Calculations on In3Ga2As5 [C2] with MACE-MPA-0 (machine-learned potential) yield a ΘD (elastic) of 237.6 K. With MACE-MPA-0 (machine-learned potential), we obtain for Zn2HfSiO6 [R3] a ΘD (elastic) of 575.8 K.